First-principles data

1. Al₆N₂P₃As (space group P3m1): HSE06 calculated band gap 0.17 eV
2. Pb3Si11 (space group I-4m2): PBEsol calculated band gap 0.00 eV